Computed values

PBEsol+DMFT predicts that Ti at the Cu position (Ti_Cu) in stannite-type Cu₂CdSnSe₄ (substitution level 1/10) has a largest persistent d-electron local moment in the paramagnet of 1.848 μB and a maximum short-time (τ = 0) d-shell moment of 2.143 μB.
DFT (r2SCAN) predicts that As substituting for Si (4-fold site) in CaNiSi2 (C2/c) (1 in 16) has an a of 4.108 Å, a length of lattice vector b of 16.69 Å, a cell length c of 3.921 Å, a mean dopant–neighbour distance over the 4 closest atoms of 2.368 Å and a ΔV/V (per-atom volumes) of 0.817 %.
r2SCAN+rVV10 predicts that a neutral Mn interstitial (Mnᵢ) in Ca₅MnSe₆ (#12) (36 atoms per supercell) (remark: doubtful: the moment doesn't fit the electron count, so bands are partly filled on this k-mesh) has a M_tot per cell of 18.21 μB and a maximum spin magnetic moment on a single atom of 4.583 μB.
SevenNet-l3i5 (machine-learned potential) predicts that Cu at the Ag position (Cu_Ag) (next to 3 Te) in ordered RbAgSe₀.₅Te₀.₅ (#187) (substitution level 1/8) has an energy of substitution of 0.0 eV.
DFT (PBEsol) gives a neutral Te vacancy (next to 4 Sr and 2 Y) in Sr4YTe5 (I4/m) (30-atom cell) a DOS near EF (about ±0.4 eV) of 0.369 states/eV per atom.
hybrid DFT (HSE06) predicts that Ru₂CoCuAl₄(1 1 0) surface (#99) (thickness t = 10.5 Å) has a DOS near EF (about ±0.2 eV) of 0.298 states/eV per atom, a spin polarisation in the vicinity of the Fermi level of 19.44 % and a maximum spin magnetic moment on a single atom of 1.621 μB.
HISS predicts that the (11-20) surface of ScIn3GaN5 (R3m) (6.9 Å film) has a computed bandgap of 2.3 eV.
r2SCAN+D3(BJ)-ATM predicts that a neutral Ag vacancy defect (Vac_Ag) in Sc₂Zr₂Ag (#139) (25 atoms per supercell) has a DOS near EF (about ±0.4 eV) of 1.242 states/eV per atom.